KTlCl4 in I41/a, tetragonal by r²SCAN => elastic shear modulus 6 GPa, modulus of elasticity in tension 16 GPa
perovskite YTiO3, transition: Curie by r2SCAN+U+rVV10 fit to orders, Monte Carlo => TC (energy-mapping method) 55 K; vs measured: Curie temperature 30 K (perovskite)